Relaxed structures from a DFT study of Ga on Al's site near the interface of Al2O3 on Al0.25Ga0.75N(0001)

They can include metastable forms and reference structures, such as a clean host or a free molecule. Learned potentials proposed many of the starting structures, and made any amorphous part.

A periodic cell (Al70Ga57H4N75O79), relaxed in r2SCAN:
285
Lattice="11.4785 0 0 -0.4415 11.47 0 -0.3357 -0.4538 23.5157" pbc="T T T"
N 3.489 0.889 0.025
N 5.574 3.18 0.047
N 2.525 4.002 0.129
N 10.945 4.797 0.118
N 7.84 5.497 0.073
N 0.795 10.093 0.067
N 0.352 1.685 0.202
N 8.718 2.401 0.157
N 4.707 6.291 0.213
N 6.917 8.594 0.193
N 6.532 0.166 0.322
N 1.731 7.083 0.282
N 10.037 7.846 0.33
N 3.944 9.331 0.26
N 9.11 10.923 0.333
Al 5.171 1.461 0.734
Ga 2.177 2.182 0.729
Ga 7.345 3.722 0.694
Ga 10.471 3.009 0.753
Ga 4.318 4.465 0.774
Ga 1.215 5.256 0.809
Ga 9.566 6.002 0.814
Ga 6.535 6.764 0.787
Ga 2.561 10.625 0.763
Ga 10.952 11.342 0.81
Al 8.279 0.721 0.885
Al 3.482 7.575 0.851
Ga 0.35 8.355 0.856
Ga 8.663 9.094 0.905
Al 5.661 9.838 0.865
N 5.165 1.395 2.678
N 2.146 2.171 2.704
N 10.509 2.972 2.708
N 7.391 3.728 2.693
N 4.309 4.492 2.733
N 6.516 6.8 2.742
N 3.391 7.561 2.738
N 2.545 10.671 2.725
N 8.234 0.685 2.763
N 1.232 5.306 2.762
N 9.605 6.015 2.768
N 0.388 8.308 2.797
N 8.718 9.093 2.821
N 5.654 9.895 2.752
N 10.942 11.374 2.753
Al 6.496 0.186 3.344
Al 3.437 0.934 3.339
Ga 5.632 3.195 3.325
Ga 2.541 3.978 3.347
Ga 0.359 1.701 3.357
Ga 8.729 2.477 3.357
Ga 10.944 4.748 3.383
Ga 7.825 5.504 3.362
Ga 4.745 6.285 3.356
Al 1.676 7.046 3.379
Ga 10.063 7.808 3.385
Ga 6.945 8.581 3.409
Ga 3.863 9.366 3.35
Ga 0.802 10.117 3.399
Ga 9.157 10.894 3.395
N 6.516 0.181 5.244
N 3.4 0.898 5.257
N 0.308 1.724 5.316
N 8.779 2.478 5.316
N 5.64 3.216 5.284
N 2.539 3.978 5.3
N 10.923 4.707 5.343
N 7.806 5.546 5.316
N 4.79 6.316 5.314
N 1.66 7.037 5.277
N 10.03 7.84 5.336
N 3.835 9.389 5.302
N 0.821 10.128 5.346
N 9.167 10.84 5.348
N 6.984 8.563 5.36
Ga 8.28 0.683 5.927
Ga 5.171 1.431 5.905
Ga 2.094 2.193 5.946
Ga 7.411 3.735 5.92
Ga 4.315 4.508 5.893
Ga 9.602 6.027 5.922
Al 6.526 6.807 5.912
Ga 3.425 7.582 5.918
Ga 0.343 8.328 5.938
Al 8.73 9.087 5.931
Ga 5.628 9.87 5.917
Al 2.547 10.634 5.926
Ga 11.385 -0.08 5.962
Al 10.5 2.96 5.95
Ga 1.218 5.256 5.953
N 4.268 4.498 7.835
N 6.531 6.809 7.8
N 8.75 9.1 7.827
N 2.566 10.609 7.827
N -0.06 -0.048 7.92
N 8.283 0.709 7.886
N 5.158 1.448 7.856
N 2.056 2.23 7.925
N 10.496 2.907 7.862
N 7.437 3.701 7.875
N 1.25 5.227 7.929
N 9.616 6.013 7.865
N 3.431 7.625 7.871
N 0.346 8.317 7.887
N 5.582 9.878 7.865
Ga 5.627 3.239 8.443
Ga 4.756 6.301 8.417
Ga 6.96 8.62 8.442
Ga 6.5 0.195 8.504
Ga 3.394 0.925 8.511
Al 0.329 1.692 8.542
Al 8.747 2.45 8.467
Al 2.571 3.972 8.482
Ga 10.905 4.722 8.508
Ga 7.838 5.525 8.471
Ga 1.678 7.054 8.507
Ga 10.055 7.795 8.505
Al 3.854 9.38 8.472
Ga 0.806 10.097 8.534
Ga 9.191 10.886 8.499
N 4.766 6.282 10.337
N 8.776 2.468 10.352
N 5.603 3.274 10.38
N 2.653 3.982 10.394
N 7.811 5.538 10.42
N 6.936 8.699 10.377
N 3.854 9.417 10.37
N 9.21 10.886 10.444
N 6.459 0.208 10.466
N 3.367 0.894 10.482
N 0.302 1.687 10.492
N 10.875 4.699 10.482
N 1.693 7.031 10.482
N 10.058 7.761 10.452
N 0.849 10.048 10.499
Ga 7.405 3.717 10.921
Ga 1.234 5.203 10.893
Ga 5.123 1.517 11.031
Al 10.457 2.933 11.049
Al 4.382 4.566 10.991
Ga 6.502 6.866 10.961
Ga 3.494 7.6 10.977
Ga 8.745 9.109 10.998
Al 5.594 9.91 10.991
Ga 8.278 0.686 11.068
Ga 2.083 2.232 11.067
Ga 0.337 8.258 11.138
Al 2.551 10.603 11.108
Ga -0.064 -0.178 11.174
Ga 9.539 6.012 11.176
H 8.311 0.688 12.602
O 1.168 4.992 12.725
O 6.599 7.341 12.729
O 5.338 9.906 12.732
O 7.339 3.369 12.756
O 4.741 4.768 12.753
O 3.871 7.481 12.782
O 9.066 8.959 12.821
O 4.737 2.028 12.853
O 10.409 2.978 12.875
O 2.593 10.795 12.903
O 1.869 2.42 12.992
O 9.005 6.106 13.009
O 0.224 7.87 13.035
O -0.253 10.746 12.977
Al 5.694 3.393 13.63
Al 8.158 7.645 13.559
Al 0.514 3.567 13.674
Al 5.324 8.291 13.699
Al 8.763 2.851 13.753
Al 3.987 6.035 13.808
Al 0.836 6.378 13.785
Al 4.169 10.737 13.832
Al 10.572 9.199 13.933
Al 3.321 2.174 13.989
Al 1.141 11.181 14.161
O 8.689 1.281 14.627
O -0.361 5.353 14.602
O 2.403 6.175 14.661
O 5.546 0.4 14.821
O 4.144 3.547 14.845
Al 9.335 5.702 14.798
O 6.967 8.561 14.757
O 5.103 6.775 14.924
O 4.243 9.308 14.866
O 3.097 0.696 14.996
O 9.597 7.598 14.991
O 0.743 9.639 15.041
O 0.441 0.799 15.067
O 6.686 2.913 15.091
O 9.032 3.95 15.06
O 9.474 10.195 15.111
Al 10.166 0.446 15.262
Al 7.045 1.087 15.442
O 0.862 3.354 15.407
O 7.524 5.847 15.524
Al 8.007 9.543 15.849
Al 6.514 7.233 16.014
Al 7.5 4.137 16.186
Al -0.115 4.745 16.338
Al 4.51 0.756 16.359
Al 2.355 6.347 16.433
O 7.268 11.01 16.419
Al 0.554 1.929 16.561
Al 4.35 3.865 16.589
Al 4.053 9.033 16.559
O 10.308 1.281 16.786
O 9.746 5.691 16.825
O 2.568 8.08 16.769
Ga 0.99 9.15 16.769
O 0.736 6.15 16.889
Al 9.637 7.472 16.915
O 6.148 1.342 17.043
O 7.979 8.165 16.984
O 3.812 2.269 17.135
O 5.93 4.423 17.232
O 5.326 7.952 17.231
O 3.264 5.107 17.299
O 10.741 8.817 17.317
O 3.948 10.662 17.301
O -0.207 3.411 17.556
O 8.486 3.703 17.673
Al 7.156 0.291 17.942
O 1.505 1.321 18.001
Al 9.608 2.385 17.957
O 1.608 9.829 18.434
Al 9.076 5.248 18.566
O 8.48 1.112 18.66
Al 3.272 2.24 18.819
O 9.717 7.115 18.875
Al 5.072 7.58 18.95
Al 10.255 9.209 19.009
Al 1.511 -0.066 19.132
Al 5.888 4.546 19.053
O 5.885 10.712 19.098
O 2.103 3.59 19.219
O 8.663 10.03 19.226
Al 4.063 10.568 19.221
O -0.639 10.921 19.208
Al 0.275 3.363 19.341
Al 2.925 5.219 19.251
O 4.648 5.918 19.307
O 3.752 8.723 19.291
O 1.685 6.557 19.371
O 3.397 0.541 19.487
O 10.553 2.062 19.488
O 4.786 3.193 19.533
O 10.64 4.841 19.503
Al 1.951 8.357 19.543
Al 9.837 0.394 19.574
O 7.523 5.124 19.58
Al -0.184 6.573 19.697
Al 7.088 9.612 19.737
O 6.497 8.011 19.816
O 0.117 8.424 19.954
O 1.575 -0.331 21.042
O 6.704 1.99 21.226
O 0.54 3.524 21.225
O 3.038 5.039 21.182
O 3.973 10.533 21.202
O 9.283 0.529 21.3
O 3.401 2.21 21.442
Al 5.218 2.853 21.425
O 5.785 4.676 21.43
O 2.04 8.587 21.36
O 8.924 3.765 21.476
Al 7.582 5.045 21.518
O 10.813 6.286 21.464
O 7.217 9.68 21.509
Al 3.18 0.383 21.562
O 8.012 6.841 21.612
O 4.817 7.554 21.608
O 10.009 9.195 21.615
Al 0.468 9.522 21.634
Al 10.584 4.463 21.716
Al 8.322 2.037 21.776
Al 2.231 3.557 21.762
Al 6.617 7.99 21.763
Al 4.461 5.81 21.862
Al 3.666 8.921 21.909
Al 9.623 7.456 22.019
Al 8.735 10.395 22.031
H 0.012 1.208 22.695
H 6.223 -0.306 22.811
H 1.36 6.651 22.777

A periodic cell (Al70Ga57H4N75O79, charge -1, net moment 1 μB), relaxed in r2SCAN:
285
Lattice="11.4785 0 0 -0.4415 11.47 0 -0.3357 -0.4538 23.5157" pbc="T T T"
N 3.494 0.889 0.014
N 5.577 3.18 0.031
N 8.721 2.4 0.147
N 2.528 4.002 0.12
N 10.948 4.799 0.11
N 7.843 5.497 0.06
N 0.799 10.093 0.056
N 0.355 1.686 0.19
N 4.71 6.292 0.203
N 6.919 8.595 0.183
N 6.535 0.167 0.312
N 1.736 7.084 0.272
N 10.04 7.848 0.321
N 3.949 9.331 0.252
N 9.113 10.924 0.325
Al 5.175 1.462 0.728
Ga 2.18 2.181 0.724
Ga 10.474 3.009 0.748
Ga 7.348 3.723 0.689
Ga 4.32 4.465 0.769
Ga 1.219 5.258 0.805
Ga 9.57 6.003 0.81
Ga 6.539 6.765 0.782
Al 3.485 7.576 0.845
Ga 2.564 10.626 0.759
Ga 10.956 11.344 0.805
Al 8.282 0.722 0.879
Ga 0.355 8.355 0.851
Ga 8.666 9.095 0.9
Al 5.665 9.839 0.86
N 5.169 1.396 2.669
N 2.151 2.171 2.697
N 10.512 2.972 2.699
N 7.394 3.729 2.684
N 4.312 4.492 2.724
N 6.519 6.801 2.734
N 3.394 7.562 2.73
N 5.658 9.896 2.744
N 2.549 10.672 2.718
N 10.945 11.375 2.746
N 8.235 0.686 2.756
N 1.236 5.308 2.755
N 9.608 6.017 2.761
N 0.391 8.309 2.79
N 8.721 9.094 2.814
Al 6.499 0.186 3.34
Al 3.441 0.935 3.335
Ga 5.635 3.197 3.322
Ga 2.544 3.978 3.343
Ga 3.866 9.367 3.348
Ga 0.362 1.702 3.354
Ga 8.732 2.479 3.353
Ga 10.946 4.749 3.38
Ga 7.828 5.505 3.36
Ga 4.749 6.285 3.353
Al 1.68 7.048 3.375
Ga 10.066 7.809 3.383
Ga 6.949 8.582 3.406
Ga 0.805 10.119 3.396
Ga 9.16 10.895 3.392
N 6.52 0.18 5.239
N 3.405 0.897 5.252
N 0.311 1.725 5.312
N 8.783 2.479 5.312
N 5.644 3.216 5.28
N 2.544 3.979 5.295
N 10.926 4.707 5.34
N 7.809 5.547 5.313
N 4.795 6.317 5.311
N 1.664 7.038 5.271
N 10.033 7.841 5.333
N 3.838 9.389 5.298
N 0.825 10.13 5.342
N 9.17 10.84 5.345
N 6.988 8.563 5.357
Ga 8.284 0.684 5.925
Ga 5.175 1.432 5.903
Ga 2.098 2.194 5.943
Al 10.503 2.96 5.947
Ga 7.415 3.735 5.919
Ga 4.319 4.509 5.892
Ga 1.222 5.256 5.95
Ga 9.605 6.027 5.921
Al 6.529 6.808 5.911
Ga 3.428 7.583 5.917
Ga 0.347 8.329 5.936
Al 8.733 9.088 5.93
Ga 5.632 9.87 5.915
Al 2.551 10.634 5.923
Ga 11.387 -0.079 5.96
N 4.271 4.498 7.835
N 6.534 6.81 7.799
N 8.753 9.101 7.826
N 2.57 10.61 7.824
N -0.057 -0.046 7.92
N 8.285 0.71 7.886
N 5.161 1.45 7.855
N 2.059 2.232 7.925
N 10.497 2.906 7.859
N 7.441 3.702 7.875
N 1.254 5.227 7.928
N 9.619 6.014 7.865
N 3.434 7.628 7.871
N 0.349 8.318 7.887
N 5.585 9.879 7.865
Ga 5.63 3.239 8.442
Ga 4.758 6.302 8.416
Ga 6.963 8.621 8.44
Ga 6.503 0.196 8.503
Ga 3.397 0.925 8.509
Al 0.331 1.694 8.539
Al 8.75 2.451 8.465
Al 2.574 3.972 8.481
Ga 10.91 4.721 8.507
Ga 7.842 5.527 8.47
Ga 1.68 7.054 8.508
Ga 10.058 7.795 8.505
Al 3.857 9.381 8.471
Ga 0.809 10.098 8.533
Ga 9.194 10.888 8.497
N 4.77 6.283 10.339
N 8.779 2.469 10.352
N 5.607 3.274 10.383
N 2.659 3.982 10.396
N 7.815 5.539 10.422
N 6.938 8.7 10.378
N 3.858 9.418 10.371
N 9.214 10.886 10.445
N 6.464 0.208 10.469
N 3.371 0.893 10.483
N 0.304 1.69 10.491
N 10.878 4.698 10.483
N 1.696 7.03 10.486
N 10.061 7.762 10.454
N 0.853 10.049 10.501
Ga 7.409 3.719 10.919
Ga 1.237 5.201 10.892
Ga 5.126 1.517 11.03
Al 10.46 2.934 11.046
Al 4.386 4.567 10.989
Ga 6.506 6.868 10.958
Ga 3.495 7.601 10.976
Ga 8.749 9.11 10.995
Al 5.598 9.911 10.988
Ga 8.282 0.686 11.064
Ga 2.086 2.231 11.061
Ga 0.341 8.259 11.138
Al 2.555 10.603 11.108
Ga -0.059 -0.175 11.171
Ga 9.544 6.011 11.176
H 8.312 0.696 12.6
O 1.167 4.987 12.728
O 6.599 7.34 12.73
O 5.344 9.904 12.732
O 7.343 3.372 12.759
O 4.744 4.769 12.755
O 3.873 7.481 12.785
O 9.065 8.964 12.823
O 4.742 2.03 12.858
O 10.412 2.974 12.877
O 2.597 10.798 12.907
O 1.872 2.415 12.995
O 9.001 6.107 13.016
O 0.222 7.873 13.044
O -0.252 10.747 12.98
Al 5.697 3.396 13.627
Al 8.159 7.647 13.556
Al 8.769 2.852 13.749
Al 0.522 3.557 13.668
Al 5.325 8.288 13.695
Al 3.985 6.035 13.807
Al 0.834 6.377 13.781
Al 4.175 10.734 13.827
Al 10.575 9.202 13.928
Al 3.326 2.176 13.988
Al 1.144 11.186 14.158
O 8.689 1.284 14.63
O -0.364 5.364 14.609
O 2.401 6.175 14.662
O 5.546 0.398 14.821
O 4.144 3.55 14.847
Al 9.332 5.705 14.798
O 6.966 8.561 14.758
O 5.102 6.774 14.925
O 4.245 9.306 14.865
O 3.096 0.703 15.002
O 9.59 7.601 14.996
O 0.747 9.647 15.042
O 0.441 0.804 15.063
O 6.682 2.913 15.094
O 9.031 3.95 15.06
O 9.476 10.196 15.111
Al 10.168 0.447 15.257
Al 7.044 1.088 15.44
O 0.86 3.357 15.405
O 7.522 5.845 15.532
Al 8.009 9.541 15.847
Al 6.513 7.233 16.013
Al 7.5 4.136 16.187
Al -0.116 4.745 16.335
Al 4.508 0.756 16.357
Al 2.354 6.345 16.433
O 7.268 11.008 16.415
Al 0.555 1.929 16.556
Al 4.354 3.865 16.59
Al 4.052 9.032 16.556
O 10.309 1.277 16.784
O 9.745 5.693 16.827
O 2.567 8.078 16.768
Ga 0.991 9.157 16.767
O 0.739 6.14 16.902
Al 9.635 7.475 16.915
O 6.148 1.339 17.042
O 7.977 8.167 16.986
O 3.815 2.27 17.137
O 5.933 4.42 17.236
O 5.326 7.953 17.229
O 3.269 5.109 17.297
O 10.743 8.817 17.316
O 3.949 10.661 17.297
O -0.209 3.408 17.55
O 8.488 3.701 17.672
Al 7.158 0.29 17.938
O 1.502 1.319 17.995
Al 9.61 2.384 17.953
O 1.613 9.831 18.432
Al 9.078 5.248 18.562
O 8.482 1.112 18.654
Al 3.282 2.244 18.824
O 9.719 7.12 18.874
Al 5.074 7.58 18.947
Al 10.256 9.205 19.01
Al 1.513 -0.065 19.128
Al 5.892 4.547 19.059
O 5.887 10.711 19.092
O 2.105 3.591 19.207
Al 2.928 5.218 19.247
O 8.664 10.032 19.212
Al 4.065 10.568 19.217
O -0.637 10.919 19.204
Al 0.277 3.364 19.335
O 4.651 5.919 19.303
O 3.755 8.723 19.282
O 1.692 6.557 19.37
O 3.401 0.541 19.479
O 10.556 2.061 19.482
O 4.789 3.193 19.531
O 10.644 4.843 19.49
Al 1.955 8.358 19.539
Al 9.839 0.393 19.567
O 7.528 5.127 19.575
Al -0.179 6.572 19.69
Al 7.092 9.611 19.73
O 6.502 8.01 19.808
O 0.124 8.422 19.947
O 1.579 -0.33 21.034
O 6.709 1.993 21.211
O 0.543 3.527 21.215
O 3.043 5.036 21.173
O 3.977 10.532 21.191
O 9.283 0.527 21.29
O 3.401 2.21 21.429
Al 5.223 2.852 21.429
O 5.79 4.678 21.416
O 2.046 8.59 21.353
O 8.93 3.766 21.466
Al 7.587 5.047 21.518
O 10.816 6.286 21.454
O 7.221 9.68 21.499
Al 3.183 0.383 21.559
O 8.016 6.843 21.602
O 4.82 7.555 21.596
O 10.011 9.196 21.598
Al 0.473 9.523 21.63
Al 10.588 4.464 21.716
Al 8.326 2.038 21.77
Al 2.233 3.557 21.759
Al 6.621 7.991 21.759
Al 4.465 5.811 21.855
Al 3.671 8.922 21.905
Al 9.627 7.457 22.012
Al 8.738 10.395 22.026
H 0.016 1.208 22.684
H 6.227 -0.306 22.802
H 1.365 6.652 22.767

A periodic cell (Al70Ga57H4N75O79, charge -2), relaxed in r2SCAN:
285
Lattice="11.4785 0 0 -0.4415 11.47 0 -0.3357 -0.4538 23.5157" pbc="T T T"
N 3.537 0.904 0.064
N 8.766 2.391 0.149
N 5.628 3.179 0.091
N 10.986 4.811 0.069
N 7.887 5.495 0.082
N 0.843 10.139 0.143
N 0.39 1.699 0.209
N 2.554 4.006 0.151
N 4.746 6.282 0.232
N 6.971 8.584 0.176
N 3.97 9.32 0.199
N 6.57 0.162 0.302
N 1.765 7.093 0.264
N 10.102 7.853 0.261
N 9.162 10.908 0.302
Al 5.216 1.463 0.743
Ga 2.216 2.186 0.737
Ga 10.512 3.032 0.718
Ga 7.397 3.719 0.688
Al 8.322 0.706 0.85
Ga 4.352 4.462 0.775
Ga 1.241 5.269 0.781
Ga 9.622 6.016 0.765
Ga 6.575 6.762 0.774
Al 3.518 7.582 0.821
Ga 0.392 8.369 0.835
Al 5.688 9.824 0.806
Ga 2.634 10.632 0.764
Ga 10.98 11.37 0.826
Ga 8.717 9.078 0.861
N 8.263 0.686 2.74
N 5.199 1.401 2.688
N 2.173 2.18 2.717
N 10.537 2.988 2.69
N 7.425 3.735 2.695
N 4.335 4.497 2.741
N 1.257 5.321 2.748
N 9.637 6.032 2.739
N 6.544 6.806 2.735
N 3.417 7.572 2.721
N 5.68 9.899 2.715
N 2.584 10.68 2.733
N 0.414 8.322 2.785
N 8.752 9.097 2.791
N 10.964 11.393 2.766
Al 6.524 0.186 3.322
Al 3.466 0.945 3.337
Ga 8.759 2.481 3.335
Ga 5.663 3.205 3.318
Ga 2.563 3.993 3.335
Ga 7.86 5.515 3.34
Ga 4.77 6.295 3.338
Ga 3.896 9.372 3.336
Ga 0.382 1.723 3.351
Ga 10.968 4.765 3.359
Al 1.702 7.059 3.358
Ga 10.091 7.817 3.365
Ga 6.972 8.591 3.376
Ga 0.833 10.131 3.381
Ga 9.179 10.897 3.377
N 6.53 0.191 5.228
N 3.417 0.917 5.256
N 0.322 1.747 5.311
N 8.794 2.491 5.301
N 5.654 3.23 5.282
N 2.552 3.998 5.291
N 10.936 4.725 5.323
N 7.822 5.561 5.301
N 4.804 6.331 5.302
N 1.676 7.054 5.259
N 10.042 7.854 5.318
N 6.995 8.578 5.336
N 3.852 9.403 5.291
N 0.837 10.147 5.332
N 9.177 10.854 5.334
Ga -0.082 -0.06 5.941
Ga 8.289 0.699 5.913
Ga 5.188 1.445 5.899
Ga 2.11 2.217 5.94
Al 10.51 2.983 5.937
Ga 7.425 3.751 5.907
Ga 4.326 4.525 5.888
Ga 1.229 5.274 5.939
Ga 9.615 6.04 5.907
Al 6.538 6.822 5.895
Ga 3.439 7.598 5.906
Ga 0.356 8.344 5.917
Al 8.738 9.1 5.909
Ga 5.642 9.883 5.908
Al 2.564 10.651 5.914
N 10.493 2.939 7.846
N 4.265 4.52 7.832
N 9.618 6.027 7.847
N 6.531 6.827 7.784
N 8.742 9.117 7.8
N 2.572 10.634 7.814
N -0.062 -0.018 7.898
N 8.274 0.735 7.872
N 5.16 1.466 7.852
N 2.061 2.264 7.916
N 7.435 3.721 7.862
N 1.249 5.252 7.909
N 3.433 7.647 7.856
N 0.344 8.337 7.861
N 5.58 9.898 7.857
Ga 5.624 3.259 8.441
Ga 4.755 6.324 8.417
Ga 6.954 8.637 8.433
Ga 6.495 0.212 8.512
Ga 3.39 0.953 8.509
Al 0.328 1.73 8.519
Al 8.747 2.477 8.458
Al 2.563 4.009 8.494
Ga 10.915 4.751 8.516
Ga 7.84 5.544 8.463
Ga 1.677 7.075 8.496
Ga 10.049 7.812 8.479
Al 3.85 9.397 8.474
Ga 0.806 10.119 8.506
Ga 9.182 10.906 8.463
N 8.771 2.498 10.341
N 4.754 6.308 10.334
N 5.588 3.294 10.375
N 2.629 4.038 10.407
N 7.803 5.555 10.405
N 1.68 7.07 10.448
N 10.032 7.781 10.409
N 6.913 8.717 10.363
N 3.832 9.433 10.372
N 9.184 10.907 10.395
N 6.44 0.222 10.483
N 3.344 0.933 10.475
N 0.292 1.744 10.452
N 10.881 4.737 10.484
N 0.832 10.085 10.455
Ga 7.392 3.739 10.923
Ga 8.274 0.71 11.05
Al 4.37 4.593 10.999
Ga 1.223 5.274 10.978
Ga 6.493 6.879 10.96
Ga 3.466 7.609 11.006
Ga 8.726 9.125 10.965
Al 5.57 9.914 11.01
Ga -0.084 -0.109 11.073
Ga 5.099 1.543 11.051
Ga 2.062 2.287 11.078
Al 10.454 2.977 11.054
Ga 0.314 8.286 11.101
Al 2.525 10.636 11.098
Ga 9.534 6.037 11.185
H 8.354 0.714 12.582
O 7.312 3.35 12.748
O 4.727 4.769 12.749
O 6.575 7.337 12.72
O 5.272 9.854 12.743
O 1.141 5.193 12.805
O 3.78 7.408 12.814
O 9.025 8.973 12.78
O 4.696 2.055 12.86
O 10.393 3.04 12.867
O 2.559 10.846 12.884
O -0.319 10.934 12.864
O 1.838 2.544 12.983
O 8.981 6.085 12.99
O 0.14 7.967 12.951
Al 5.672 3.401 13.636
Al 8.142 7.645 13.571
Al 8.75 2.823 13.725
Al 0.473 3.742 13.736
Al 5.259 8.226 13.72
Al 10.576 9.403 13.757
Al 4.102 10.674 13.842
Al 3.901 5.954 13.88
Al 3.272 2.248 13.997
Al 0.779 6.583 14.031
Al 1.523 -0.149 14.132
O 8.636 1.272 14.626
O -0.395 5.304 14.65
O 5.474 0.348 14.819
O 4.118 3.608 14.844
Al 9.267 5.663 14.822
O 2.4 6.021 14.841
O 6.878 8.554 14.752
O 5.075 6.742 14.899
O 4.1 9.239 14.87
O 0.591 9.817 14.885
O 3.007 0.78 14.99
O 0.332 0.897 15.004
O 8.954 3.911 15.038
O 9.339 7.508 15.015
O 9.391 10.191 15.002
O 6.613 2.865 15.095
Al 10.1 0.425 15.267
Al 6.989 1.039 15.444
O 0.869 3.364 15.448
O 7.425 5.783 15.582
Al 7.974 9.497 15.821
Ga 0.615 8.286 15.919
Al 6.436 7.214 16.023
Al 7.452 4.077 16.194
Al 4.454 0.724 16.365
Al -0.173 4.672 16.391
O 7.249 10.98 16.402
Al 0.513 1.89 16.56
Al 4.333 3.865 16.598
Al 2.246 6.27 16.617
Al 3.877 8.973 16.579
O 10.276 1.147 16.837
O 9.705 5.603 16.768
O 6.106 1.283 17.043
Al 9.451 7.384 16.96
O 2.441 8.015 16.989
O 7.833 8.157 17.016
O 3.806 2.265 17.129
O 10.606 8.739 17.13
O 5.209 7.905 17.23
O 5.918 4.357 17.255
O 0.711 5.847 17.328
O 3.885 10.628 17.278
O 3.299 5.076 17.388
O -0.298 3.296 17.548
O 8.452 3.615 17.668
Al 7.088 0.211 17.949
O 1.479 1.354 18.029
Al 9.565 2.292 17.971
Al 9.072 5.14 18.573
O 8.434 1.018 18.681
Al 3.333 2.277 18.83
O 9.631 6.903 18.797
Al 10.391 9.266 18.797
O 1.995 9.991 18.924
Al 5.104 7.526 18.961
Al 5.917 4.498 19.056
O 5.84 10.589 19.071
Al 1.574 0 19.21
O 8.748 9.966 19.195
Al 3.811 10.469 19.208
O -0.553 10.915 19.17
Al 0.305 3.237 19.316
O 2.134 3.56 19.268
Al 2.988 5.181 19.314
O 4.724 5.861 19.368
Al -0.101 6.457 19.422
Al 9.85 0.312 19.544
O 10.521 1.988 19.501
O 10.651 4.702 19.519
O 1.81 6.494 19.487
Al 1.948 8.314 19.51
O 3.818 8.575 19.508
O 3.431 0.675 19.576
O 4.825 3.174 19.567
O 7.541 5.027 19.605
O 0.13 8.267 19.576
Al 7.131 9.548 19.666
O 6.558 7.935 19.802
O 1.533 -0.162 21.175
O 0.573 3.424 21.233
O 3.102 4.994 21.235
O 3.915 10.529 21.211
O 9.325 0.48 21.288
O 6.736 1.955 21.263
O 10.901 6.259 21.345
O 1.926 8.595 21.383
O 3.48 2.24 21.55
Al 5.262 2.841 21.455
O 8.962 3.731 21.484
O 5.841 4.639 21.494
Al 7.632 5.016 21.518
O 7.324 9.616 21.456
Al 3.219 0.431 21.576
Al 10.638 4.457 21.602
O 8.096 6.808 21.601
O 10.185 9.198 21.585
O 4.883 7.517 21.657
Al 6.683 7.949 21.727
Al 8.374 2.003 21.755
Al 2.259 3.535 21.776
Al 3.643 8.867 21.778
Al 0.538 9.672 21.752
Al 4.522 5.784 21.872
Al 9.746 7.429 21.916
Al 8.827 10.341 21.99
H 0.077 1.209 22.702
H 6.242 -0.285 22.79
H 1.377 6.672 22.757
